First-principles data

Q: What does r2SCAN on HSE06 geometries give for a defect pair of a Mg-for-Ga substitution and a Ga vacancy in alpha-GaN (charge -1, spin 3/2, about C1 symmetry, nucleus: Ga with 4 N at 1.93 to 1.95 Å, 5.15 Å from the atom with the most spin) (remark: the isotropic part lacks core polarization; in a test radical the isotropic part was over 25% off the all-electron value)?
A: The Fermi contact term for ⁶⁹Ga is -33.9 MHz and the ⁶⁹Ga anisotropic hyperfine parameter b (A∥ = a + 2b) is 1.00 MHz.